{"compound": "Ir3Fe2Ti", "space_group": "P-3m1, #164", "method": "DFT-r2SCAN", "magnetization M [μB/atom]": 0.4}
{"compound": "Cu4Mn3Te", "space_group": "Amm2, #38", "method": "DFT-r2SCAN", "magnetization M [μB/atom]": 0.0}
{"compound": "SiI4 (silicon tetraiodide)", "space_group": "Pa-3, #205", "method": "DFT-r2SCAN", "magnetization M [μB/atom]": 0.0}
{"compound": "Ta2Cu2Se5", "space_group": "P-3m1, #164", "method": "r2SCAN+rVV10", "magnetization M [μB/atom]": 0.0}
{"compound": "V3PdSb3", "space_group": "P21", "method": "r2SCAN+rVV10", "magnetization M [μB/atom]": 0.0}
{"compound": "SrCaMoO5", "space_group": "C2", "method": "DFT-r2SCAN", "magnetization M [μB/atom]": 0.0}
{"compound": "GaCuSi2", "space_group": "Cmmm, #65", "method": "DFT-r2SCAN", "magnetization M [μB/atom]": 0.0}
{"compound": "InW3", "space_group": "Cmcm, #63", "method": "DFT-r2SCAN", "magnetization M [μB/atom]": 0.0}
{"compound": "Ni4Co2B", "space_group": "P2_1/c, #14", "method": "DFT-r2SCAN", "remark": "the magnetic order is undecided", "magnetization M [μB/atom]": 0.7}
{"compound": "NbLi4O5", "space_group": "C2/c, #15", "method": "DFT-r2SCAN", "remark": "the magnetic order is undecided", "magnetization M [μB/atom]": 0.1}
{"compound": "BeZnTe2", "space_group": "I-42d, #122", "method": "r2SCAN+rVV10", "magnetization M [μB/atom]": 0.0}
{"compound": "Ac2O2Se", "space_group": "P63/mmc", "method": "r2SCAN+rVV10", "magnetization M [μB/atom]": 0.0}
{"compound": "WTiN3", "space_group": "P2/m, #10", "method": "DFT-r2SCAN", "magnetization M [μB/atom]": 0.0}
{"compound": "Nb4TiTe2Se6", "space_group": "P6_3/mmc, #194", "method": "DFT-r2SCAN", "remark": "the magnetic order is undecided", "magnetization M [μB/atom]": 0.0}
{"compound": "ZnCdGe2As4", "space_group": "I-4, #82", "method": "DFT-r2SCAN", "magnetization M [μB/atom]": 0.0}
{"compound": "MnCoS2", "space_group": "P3m1, #156", "method": "DFT-r2SCAN", "magnetization M [μB/atom]": 0.0}
{"compound": "BiCuNi2O6", "space_group": "C2/m", "method": "r2SCAN+U+rVV10", "magnetization M [μB/atom]": 0.0}
{"compound": "Rh3HoB", "space_group": "Pm-3m, #221", "method": "DFT-r2SCAN", "remark": "4f moments left out; the magnetic order is undecided", "magnetization M [μB/atom]": 0.1}
{"compound": "Re3W", "space_group": "P4_2/mmc, #131", "method": "DFT-r2SCAN", "magnetization M [μB/atom]": 0.0}
{"compound": "Sn2MgBaSe6", "space_group": "P-1, #2", "method": "DFT-r2SCAN", "magnetization M [μB/atom]": 0.0}
{"compound": "SiO2", "space_group": "P3121", "method": "r2SCAN+rVV10", "magnetization M [μB/atom]": 0.0}
{"compound": "NbMnO3", "space_group": "P-1, #2", "method": "r2SCAN+U", "magnetization M [μB/atom]": 0.0}
{"compound": "CrSi", "space_group": "P213", "method": "DFT-r2SCAN", "remark": "the magnetic order is undecided", "magnetization M [μB/atom]": 0.3}
{"compound": "YMg2O6P", "space_group": "Cmc2_1, #36", "method": "r2SCAN+rVV10", "magnetization M [μB/atom]": 0.0}